Computed values

## baddeleyite-type hafnium dioxide, Sc at the Hf position adjacent to Ta at the Hf position (ScHf–TaHf), charge +1, spin 1/2, about C1 symmetry, nucleus: Hf with 7 O at 2.04 to 2.21 Å, 2.14 Å from the atom with the most spin
r2SCAN on HSE06 geometries results
remark: the isotropic part lacks core polarization
¹⁷⁷Hf Fermi contact hyperfine interaction: -17.8 MHz
axial part (A∥ − A_iso)/2 of the ¹⁷⁷Hf hyperfine tensor: -0.66 MHz